With PBEsol, we obtain for an Ag$_{Pb}$ center (11-fold site) in Ba-Pb compound Ba$_3$Pb$_5$ (space group Cmcm, orthorhombic) (site fraction 1/20) a substitution energy of 0.97 eV.
With r2SCAN+SOC, we obtain for Hf substituting for V in AlB2-type VB2 (space group P6/mmm) (1 in 8) a substitution energy of -0.01 eV.
Calculations on a Co$_{Cr}$ center (4-fold site) in copper chromium selenide (CuCr$_5$Se$_8$) (space group I-4m2, tetragonal) (site fraction 1/10) with PET-OMat-S (machine-learned potential) yield a substitution energy of 0.37 eV.
Calculations on a Ta$_{Mg}$ center in MgCu$_2$SiS$_4$ (space group Pmn2$_1$, orthorhombic) (site fraction 1/4) with LDA (remark: doubtful: it includes the strain energy of another functional's geometry) yield a substitution energy of 4.09 eV.
Calculations on a Ga$_{B}$ center (next to 1 C) in B$_6$C (space group R-3m, rhombohedral) (site fraction 1/48) with LDA (remark: doubtful: it includes the strain energy of another functional's geometry) yield a substitution energy of 3.53 eV.
Calculations on a Zn substitutional on Ir (4-fold site) in Mg2Ir5CuB2 (space group P4/mbm, tetragonal) (1 in every 20 substituted) with SevenNet-0 (machine-learned potential) yield a substitution energy of 0.38 eV.
With HSE06, we obtain for Zn substituting for In (next to 12 Cu, 3 Hf and 1 In) in HfCu8In3 (space group Cm) (1 in 9) a substitution energy of 0.02 eV.
Calculations on a Sc$_{Zn}$ center in zinc-blende ZnTe (site fraction 1/16) with r²SCAN yield a substitution energy of -0.20 eV.
Calculations on a Cr$_{Mn}$ center in Heusler MnIr$_2$Ga (site fraction 1/8) with PBEsol yield a substitution energy of 0.27 eV.
Calculations on Hf substituting for Ti (13-fold site) in Ti6FeIn2 (space group P-62m) (1 in 18) with PET-OMAD-S (machine-learned potential) yield a substitution energy of 0.05 eV.
Calculations on a Ge$_{P}$ center in TaPO$_5$ (space group P4/nmm, tetragonal) (site fraction 1/8) with rev-vdW-DF2 (remark: doubtful: it includes the strain energy of another functional's geometry) yield a substitution energy of 4.67 eV.
With r2SCAN+D3(BJ)-ATM, we obtain for an O$_{N}$ center in yttrium nitride (Y$_4$N$_3$) (space group Pm-3m, cubic) (site fraction 1/24) (remark: doubtful) a substitution energy of -2.64 eV.
Calculations on a Sb$_{Se}$ center (site 2 of 3) in ZrMoSe$_3$Te (space group P3m1, trigonal) (site fraction 1/12) with LDA (remark: doubtful: it includes the strain energy of another functional's geometry) yield a substitution energy of 1.61 eV.
With r2SCAN+SOC, we obtain for a Sc$_{Hf}$ center in hafnium titanium niobium silicide (Hf$_2$TiNbSi$_8$) (space group C222, orthorhombic) (site fraction 1/8) (remark: doubtful: it includes the strain energy of another functional's geometry) a substitution energy of 0.44 eV.
With PET-OMat-S (machine-learned potential), we obtain for Cu substituting for Co (next to 5 Co, 1 Ru and 8 Si) in RuCo4Si5 (space group P4/mmm) (1 in 16) a substitution energy of 1.63 eV.
With HSE06, we obtain for a Co$_{Rh}$ center in Ti-Ir-Rh compound TiIr$_6$Rh (space group Fm-3m, cubic) (site fraction 1/4) (remark: doubtful) a substitution energy of 0.21 eV.
Calculations on a Br$_{Te}$ center (3-fold site) in hexagonal Sb$_2$Te (site fraction 1/12) with rVV10 yield a substitution energy of -0.38 eV.
Calculations on a Sn$_{Ni}$ center in titanium nickel sulfide (Ti$_3$NiS$_6$) (space group P-31c, trigonal) (site fraction 1/4) with r²SCAN yield a substitution energy of 0.27 eV.
With PBEsol, we obtain for a Te$_{S}$ center (next to 1 Sn and 2 Ti) in a sheet of hafnium titanium tin sulfide (Hf$_2$Ti$_2$SnS$_{10}$) (site fraction 1/30) a substitution energy of 0.88 eV.
With r2SCAN+D4, we obtain for a Sb$_{P}$ center (site 3 of 4) in In$_2$PAs (space group P3m1, trigonal) (site fraction 1/12) a substitution energy of 0.46 eV.
Calculations on a Se$_{Te}$ center in palladium tin telluride (Pd$_6$SnTe$_2$) (space group P31m, trigonal) (site fraction 1/12) with PBEsol yield a substitution energy of 0.12 eV.
Calculations on a Pb$_{Sb}$ center (next to 1 Au, 2 Pd and 1 Sb) in palladium gold antimonide (Pd$_3$AuSb$_8$) (space group R-3, rhombohedral) (site fraction 1/16) with PBEsol yield a substitution energy of 0.45 eV.
With PBEsol, we obtain for an I$_{Cl}$ center in rubidium niobium chloride (Rb$_2$NbCl$_6$) (space group Fm-3m, cubic) (site fraction 1/24) a substitution energy of 1.02 eV.
With WC, we obtain for B substituting for Al (site 3 of 5) in InGa2Al5P8 (space group Pm) (1 in 10) (remark: doubtful: it includes the strain energy of another functional's geometry) a substitution energy of 1.56 eV.
With HSE06, we obtain for Sb substituting for Pb (next to 6 S) in MgPb3S2Se2 (space group R3m) (1 in 12) (remark: doubtful: it includes the strain energy of another functional's geometry) a substitution energy of 1.73 eV.
Calculations on a Cl$_{S}$ center in Cd$_4$STe$_3$ (space group Pmm2, orthorhombic) (site fraction 1/4) with LDA yield a substitution energy of 0.62 eV.
With HSE06, we obtain for a Pb$_{Ga}$ center in tantalum gallium carbide (Ta$_{10}$Ga$_6$C) (space group P-31m, trigonal) (site fraction 1/12) a substitution energy of 2.17 eV.
Calculations on Cu substituting for Ru in Ta2CrRu (space group Fm-3m) (1 in 8) with r2SCAN+rVV10 yield a substitution energy of 1.63 eV.
With r2SCAN+SOC, we obtain for an Y$_{Nb}$ center in A15 triniobium aluminide (space group Pm-3n, cubic) (site fraction 1/24) (remark: doubtful: it includes the strain energy of another functional's geometry) a substitution energy of 1.09 eV.
Calculations on C substituting for N (site 2 of 2) in Hf2Ti3N4 (space group P-3m1) (1 in 16) with SevenNet-0 (machine-learned potential) yield a substitution energy of 1.42 eV.
With r²SCAN, we obtain for Zr substituting for Hf (site 2 of 2) in Hf3TaRu4 (space group P4/mmm) (1 in 12) a substitution energy of 0.29 eV.
With SevenNet-l3i5 (machine-learned potential), we obtain for an In$_{Ag}$ center in Ti-Ag-Cu compound Ti$_3$AgCu$_4$ (space group Pmm2, orthorhombic) (site fraction 1/4) a substitution energy of -0.56 eV.